Computed values

formula, symmetry, case, functional, result
orthorhombic Zn₂NBr, "Pnma, no. 62", -, HSE, E_form -0.5 eV atom⁻¹
triclinic Pd₁₅CuBeBi₇, "P1, no. 1", compare: mixture, RPBE, RPBE equilibrium volume 18.93 Å3/atom; RPBE formation energy -0.231 eV atom⁻¹
Hf15TiO9N15, R3, -, r²SCAN, E_form -2.5 eV atom⁻¹
cubic Li₅AlF₈, "P4₃32, no. 212", "ion: Li, by: vacancy, directions: 3", "a search for hops corrected in HSE06 (with a learned potential, which alone relaxed some or all structures)", HSE06 hybrid-functional 3D percolation barrier for lithium vacancy hopping 0.17 eV
triclinic Tl₄Zr₃O₁₂, "P1̄, no. 2", -, r²SCAN, G-modulus 50 GPa; Young's modulus (Y) 133 GPa
trigonal CaPbMgTe₃, "P3m1, no. 156", -, r2SCAN+rVV10, mass density 5.88 g/cm³; signed distance to the hull of all other phases (positive above) 40 meV per atom; E_coh 3.53 eV atom⁻¹
triclinic PbHf₇O₁₆, "P1, no. 1", -, r²SCAN, K0 198 GPa
orthorhombic Ti₃N₂, "Immm, no. 71", -, r²SCAN, G-modulus 133 GPa; Young's modulus (Y) 331 GPa